We ran DFT (r2SCAN) on LiLaTi2O6 (space group C2/m) and found that its D_calc is 4.32 g/cc, its energy above the convex hull of competing phases is 71 meV atom⁻¹ and its cohesive energy is 6.49 eV atom⁻¹.

When CaMgPt (space group Pnma) is calculated with DFT (r2SCAN), the D_calc is 6.64 g/cc, the energy above the convex hull of competing phases is -67 meV atom⁻¹, the cohesive energy is 4.03 eV atom⁻¹ and the total DOS at the Fermi energy is 0.34 per eV per atom.

We ran DFT (r2SCAN) on K₂ThC₆Sb₂ (space group P-3m1) and found that its D_calc is 4.54 g/cc, its energy above the convex hull of competing phases is 41 meV atom⁻¹, its cohesive energy is 5.64 eV atom⁻¹ and its total DOS at the Fermi energy is 0.35 per eV per atom.

We ran DFT (PBE) on InS (space group Pnnm) and found that its D_calc is 4.67 g/cc, its energy above the convex hull of competing phases is 21 meV atom⁻¹ and its cohesive energy is 3.20 eV atom⁻¹. In the lab, it shows a density of 5.18 g/cm³.

When TaH2 (space group P-3m1) is calculated with DFT (r2SCAN), the D_calc is 13.17 g/cc and the total DOS at the Fermi energy is 0.21 per eV per atom.

We ran DFT (r2SCAN) on calcium nitride (space group C2/m) and found that its D_calc is 2.88 g/cc, its energy above the convex hull of competing phases is 39 meV atom⁻¹ and its cohesive energy is 4.08 eV atom⁻¹. Measurements on Ca3N2 (Ia-3) find a density of 2.63 g/cm³ (288 to 298 K).

We ran r2SCAN+rVV10 on S₃O₈ (space group P1) and found that its D_calc is 2.37 g/cc and its cohesive energy is 4.01 eV atom⁻¹.

We ran r2SCAN+rVV10 on Zr₃Sb (space group Pm-3n) and found that its D_calc is 7.50 g/cc, its energy above the convex hull of competing phases is 92 meV atom⁻¹, its cohesive energy is 5.68 eV atom⁻¹ and its total DOS at the Fermi energy is 1.28 per eV per atom.